DFT results

crystal	symmetry	method	remark	highest phonon wavenumber at q = 0 (without LO–TO splitting) [1/cm]
Lu5C	R-3m	r2SCAN	without LO-TO splitting	439
SrIn4Bi2	C2/m	r2SCAN	without LO-TO splitting	133